{"formula": "NiPt6W", "sg": "P4/mmm", "xc": "TASK", "remark": "doubtful", "net magnetic moment μ [μB per atom]": 0.17}
{"formula": "Ni2Rh7", "sg": "P-31m", "xc": "PBEsol", "net magnetic moment μ [μB per atom]": 0.08}